Calculations on CaGe3Tb (space group P21/m) with r2SCAN yield a bulk modulus B0 of 60 GPa. Calculations on CsH2S3 (space group P1) with r²SCAN+rVV10 yield a calculated density of 2.51 g/cc and an atomisation energy per atom of 2.95 eV/atom. With r2SCAN, we obtain for CsCl-type CoHf a maximum local moment m_max of 1.44 μ_B, a magnetization of 0.35 T, an abs(P(EF)) of 63 % and an energy by which FM order is favored over the best competing order of 34 meV per magnetic atom. With r2SCAN, we obtain for the OsPdRe3Ti5 (2 1 -1) surface (space group Pm) a surface formation energy of 2.9 J m⁻².